Calculated properties

[r2SCAN molecular dynamics] WSe2, PKA on the Se sublattice, 2H polytype, bonded to 3 W, 150-atom cell at 0 K, r2SCAN+rVV10 lattice, recoil about 3° off [0001] and 47° from a bonded neighbour, impact parameter 0.2 Å to the Se atom 3.3 Å ahead (remark: not checked against measurements; from the kinematics of one head-on collision with a free atom): lowest Xe ion impact energy that can deliver the threshold recoil for any residual damage = 43.7 eV, minimum incident electron energy to transfer the threshold displacement energy (any surviving defect) = 819 keV